Computed values

As measured, Sb2Te3 (R-3m) has a band gap of 0.3 eV (300 K). HSE06 predicts that rhombohedral Sb2Te3 (R-3m) has a theoretical VBM–CBM gap of 0.5 eV.
HSE06 predicts that AsF5Tl2 (Fmm2, No. 42) has a theoretical VBM–CBM gap of 4.4 eV.
HSE06 gives BaBiCs (P63/mmc, No. 194) a theoretical VBM–CBM gap of 0.9 eV.
In the lab, AgI (F-43m) shows a band gap of 2.8 eV (zincblende). an optimally tuned hybrid with spin-orbit coupling gives AgI (F-43m, No. 216) a theoretical VBM–CBM gap of 3.1 eV.
r2SCAN+rVV10 gives BiITh (P4/nmm, No. 129) a theoretical VBM–CBM gap of 0.0 eV.
Experimentally, In0.5Ga0.5As (alloy, F-43m) has a band gap of 0.75 eV. HSE06 predicts that CuPt-ordered In0.5Ga0.5As has a theoretical VBM–CBM gap of 0.5 eV.
HSE06 gives Br3CsPd (Immm, No. 71) a theoretical VBM–CBM gap of 2.4 eV.
GW (G0W0@r2SCAN) gives Cs2P2Sn (Ibam, No. 72) a theoretical VBM–CBM gap of 2.5 eV.
PBEsol predicts that HfCo3B2 (P6/mmm) has a theoretical VBM–CBM gap of 0.0 eV.
HSE06 gives ClO4SSc (P4/nmm, No. 129) a theoretical VBM–CBM gap of 5.9 eV.
HSE06 gives Lu3SbO6 (R3) a theoretical VBM–CBM gap of 3.9 eV.
r2SCAN predicts that scheelite-type CsTcO4 (I41/a) has a theoretical VBM–CBM gap of 4.0 eV.
r2SCAN predicts that C3GeSr (P6/mmm, No. 191) has a theoretical VBM–CBM gap of 0.0 eV.
HSE06 gives Br12HgInY3 (C2, No. 5) a theoretical VBM–CBM gap of 1.6 eV.
HSE06 gives As2NaO7Sc (C2, No. 5) a theoretical VBM–CBM gap of 5.9 eV.
r2SCAN gives AuPdTa (Pnma, No. 62) a theoretical VBM–CBM gap of 0.0 eV.